{"formula": "HCOO adsorbed on Mo(110) precovered with 1.1 PhMe per nm²", "case": "A = 1.75 nm²", "xc": "r2SCAN+rVV10//rev-vdW-DF2", "remark": "the same calculation in rev-vdW-DF2 missed its lab check on clean surfaces; the clean surface's cell may differ in width", "weakening of adsorption relative to the clean surface (positive if weaker) [eV]": -0.06}
{"formula": "chd adsorbed on Ru(0001) precovered with 0.6 cymene per nm²", "case": "1.59 nm² cell, chd: 1,3-cyclohexadiene, cymene: p-cymene", "xc": "rev-vdW-DF2", "remark": "this method missed its lab check on clean surfaces; the clean surface's cell may differ in width", "weakening of adsorption relative to the clean surface (positive if weaker) [eV]": 0.31}
{"formula": "adsorbed HI on Si-terminated Mo3Si(110) carrying 6.7 pre-adsorbed I per nm²", "case": "A = 1.35 nm²", "xc": "optB88-vdW//rev-vdW-DF2", "remark": "the same calculation in rev-vdW-DF2 missed its lab check on clean surfaces; an adsorbed state may be short-lived; it binds differently on the clean surface", "weakening of adsorption relative to the clean surface (positive if weaker) [eV]": 0.21}
{"formula": "Co(CH2CHCH2)(CO)3 on the Co/Si-terminated (100) surface of CoSi at an initial I coverage of 5.1 atoms nm⁻²", "case": "A = 1.56 nm²", "xc": "RPBE//rev-vdW-DF2", "remark": "the same calculation in rev-vdW-DF2 missed its lab check on clean surfaces; an adsorbed state may be short-lived; it binds differently on the clean surface", "weakening of adsorption relative to the clean surface (positive if weaker) [eV]": 0.35}
{"formula": "CH3O* on Ir(211) at an acac precoverage of 1.6 nm⁻²", "case": "1.82 nm² cell, acac: acetylacetonate", "xc": "RPBE//rev-vdW-DF2", "remark": "the same calculation in rev-vdW-DF2 missed its lab check on clean surfaces; the layer has a lower arrangement that the search missed; the search may have missed a lower arrangement of the layer; the clean surface's cell may differ in width", "weakening of adsorption relative to the clean surface (positive if weaker) [eV]": 0.13}
{"formula": "Rh(hfac)(CO)2 adsorbed on Rh(211) precovered with 5.6 CO per nm²", "case": "1.78 nm² cell, hfac: hexafluoroacetylacetonate", "xc": "RPBE//rev-vdW-DF2", "remark": "the same calculation in rev-vdW-DF2 missed its lab check on clean surfaces; it binds differently on the clean surface", "weakening of adsorption relative to the clean surface (positive if weaker) [eV]": 2.76}
{"formula": "Ni(CH2CHCH2)Cp adsorbed on Ni/Si-terminated NiSi(111) precovered with 1.7 CH2CHCH2 per nm²", "case": "A = 1.16 nm²", "xc": "RPBE//rev-vdW-DF2", "remark": "the same calculation in rev-vdW-DF2 missed its lab check on clean surfaces; it binds differently on the clean surface", "weakening of adsorption relative to the clean surface (positive if weaker) [eV]": 0.30}
{"formula": "SiH3SiH2 adsorbed on Ni-terminated δ-Ni2Si(100) (axes b < a < c) precovered with 2.9 CH2CHCH2 per nm²", "case": "A = 1.05 nm²", "xc": "RPBE//rev-vdW-DF2", "remark": "the same calculation in rev-vdW-DF2 missed its lab check on clean surfaces; the layer rearranges into a higher form than its reference, and a lower one may exist; an adsorbate has partly split; a bond is so stretched that an adsorbate may be little more than its pieces", "weakening of adsorption relative to the clean surface (positive if weaker) [eV]": 1.39}
{"formula": "TiCpCl3 adsorbed on Al-terminated γ-TiAl(110) precovered with 5.8 C2H5 per nm²", "case": "A = 1.37 nm²", "xc": "rev-vdW-DF2", "remark": "this method missed its lab check on clean surfaces; the surface itself rearranges; may include a further rebuilding of the surface; it binds differently on the clean surface", "weakening of adsorption relative to the clean surface (positive if weaker) [eV]": 0.35}
{"formula": "MoCl4 adsorbate on a tetragonal MoSi2(112) slab with Si termination and a pre-existing Cl adlayer of 8.1 atoms nm⁻²", "case": "A = 1.24 nm²", "xc": "RPBE//rev-vdW-DF2", "remark": "the same calculation in rev-vdW-DF2 missed its lab check on clean surfaces; the surface itself rearranges; it may split as it lands; the layer has a lower arrangement that the search missed; may include a further rebuilding of the surface; it binds differently on the clean surface", "weakening of adsorption relative to the clean surface (positive if weaker) [eV]": 1.36}
{"formula": "HI adsorbate on a tetragonal WSi2(112) slab with Si termination and a pre-existing Cl adlayer of 4.8 atoms nm⁻²", "case": "A = 1.24 nm²", "xc": "RPBE//rev-vdW-DF2", "remark": "the same calculation in rev-vdW-DF2 missed its lab check on clean surfaces; an adsorbed state may be short-lived", "weakening of adsorption relative to the clean surface (positive if weaker) [eV]": 0.45}
{"formula": "AlH3(N(CH3)3) adsorbed on Al/Co-terminated CoAl(110) precovered with 6.6 CO per nm²", "case": "0.91 nm² cell", "xc": "optB88-vdW//rev-vdW-DF2", "remark": "the same calculation in rev-vdW-DF2 missed its lab check on clean surfaces; it may split as it lands", "weakening of adsorption relative to the clean surface (positive if weaker) [eV]": 0.39}